HSE06-D3(BJ)//r²SCAN+rVV10 gives tetrakis(dimethylamido)hafnium adsorbed on a full inhibitor layer of methanethiol (bound by MeSH + OH* → CH3S* + H2O; 3.3 per nm²), less one molecule per cell, on a-HfO2 slab with 6.7 surface OH per nm² (A = 1.19 nm² per cell) (remark: not checked against measurements; one patch of a glass that a learned potential made) an adsorption energy of the intact molecule, negative when bound of -1.50 eV.
rev-vdW-DF2//r²SCAN+rVV10 predicts that MoO2Cl2 adsorbed on a full inhibitor layer of bis(dimethylamino)dimethylsilane (bound by SiMe2(NMe2)2 + H* → SiC4H12N* + C2H7N; 3.1 per nm²) on a-Ta2O5 slab with 4.7 surface OH per nm² (A = 1.27 nm² per cell) (remark: not checked against measurements; one patch of a glass that a learned potential made; the slab has a lower form) has an adsorption energy of the intact molecule, negative when bound of -0.72 eV.
r²SCAN+rVV10 predicts that (1-ethyl-1,4-cyclohexadiene)(ethylbenzene)ruthenium adsorbed on a full inhibitor layer of acetic acid (bound by AcOH + OH* → C2H3O2* + H2O; 3.4 per nm²) on a-SiO2 slab with 4.1 surface OH per nm² (A = 1.45 nm² per cell) (remark: not checked against measurements; one patch of a glass that a learned potential made; the slab has a lower form) has an adsorption energy of the intact molecule, negative when bound of -0.82 eV.
RPBE//r²SCAN+rVV10 gives HfCl4 adsorbed on W(110) with a (2×1) array of threefold-coordinated O adatoms at a coverage of 0.5 ML (A = 1.13 nm² per cell) (remark: not checked against measurements) an adsorption energy of the intact molecule, negative when bound of 0.08 eV.
rev-vdW-DF2//r²SCAN+rVV10 predicts that tricarbonyl(trimethylenemethane)ruthenium adsorbed on a full inhibitor layer of butylphosphonic acid (bound by BuPO3H2 → PC4H10O3* + ½ H2; 5.9 per nm²) on bare (110) face of molybdenum (A = 1.54 nm² per cell) (remark: not checked against measurements) has an adsorption energy of the intact molecule, negative when bound of -0.27 eV.
optB88-vdW//r²SCAN+rVV10 predicts that tetrakis(dimethylamido)hafnium adsorbed on a full inhibitor layer of pyridine (bound by pyridine → pyridine*; 2.5 per nm²) on bare (0001) face of ruthenium (A = 1.57 nm² per cell) (remark: not checked against measurements) has an adsorption energy of the intact molecule, negative when bound of -1.05 eV.
optB88-vdW//r²SCAN+rVV10 predicts that bis(tert-butylimido)bis(dimethylamido)molybdenum adsorbed on a full inhibitor layer of trimethoxy(propyl)silane (bound by Si(nPr)(OMe)3 → SiC5H13O2* + CH3O*; 1.7 per nm²), less one molecule per cell, on clean TiN(100) surface (A = 1.78 nm² per cell) (remark: not checked against measurements) has an adsorption energy of the intact molecule, negative when bound of -0.91 eV.
ωB97M-V//r²SCAN+rVV10 predicts that Mo(CO)6 adsorbed on a full inhibitor layer of 2,2,6,6-tetramethyl-3,5-heptanedione (enol) (bound by Hthd + NH2* → C11H19O2* + NH3; 1.7 per nm²), less one molecule per cell, on amorphous Si3N4, surface groups: 4.3 NH2/nm² + 4.3 NH/nm² (A = 1.16 nm² per cell) (remark: not checked against measurements; one patch of a glass that a learned potential made; the reference layer relaxed to a lower form; the slab has a lower form) has an adsorption energy of the intact molecule, negative when bound of -0.74 eV.
optB88-vdW//r²SCAN+rVV10 gives tetrakis(dimethylamido)hafnium adsorbed on a full inhibitor layer of diethyl sulfide (bound by Et2S → C4H9S* + ½ H2; 2.7 per nm²), less one molecule per cell, on bare Cu(111) (1.48 nm² cell) (remark: not checked against measurements) an adsorption energy of the intact molecule, negative when bound of -1.19 eV.
ωB97M-V//r²SCAN+rVV10 gives bis(tert-butylimido)bis(dimethylamido)molybdenum adsorbed on a full inhibitor layer of (dimethylamino)trimethylsilane (bound by SiMe3(NMe2) + H* → SiC3H9* + C2H7N; 2.7 per nm²), less one molecule per cell, on a-Al2O3 slab with 7.2 surface OH per nm² (A = 1.11 nm² per cell) (remark: not checked against measurements; crowded by its periodic images; one patch of a glass that a learned potential made; the slab has a lower form) an adsorption energy of the intact molecule, negative when bound of -1.27 eV.
RPBE//r²SCAN+rVV10 gives tetrakis(dimethylamido)hafnium adsorbed on bare C54-phase TiSi2(001) (A = 1.57 nm² per cell) (remark: not checked against measurements; the slab has a lower form) an adsorption energy of the intact molecule, negative when bound of -0.44 eV.
optB88-vdW//r²SCAN+rVV10 gives HfCl4 adsorbed on 4H-SiC(0001), with one H on each top Si atom (0.98 nm² cell) (remark: not checked against measurements; on the hexagonally stacked one of this polytype's two terraces) an adsorption energy of the intact molecule, negative when bound of -0.44 eV.
optB88-vdW//r²SCAN+rVV10 gives MoF6 adsorbed on wurtzite CoO(0001) with 5.7 bridging OH per nm² (a model of cobalt's native oxide) (1.40 nm² cell) (remark: not checked against measurements; includes a rearrangement of the surface; this method nearly closes the oxide's gap) an adsorption energy of the intact molecule, negative when bound of -2.87 eV.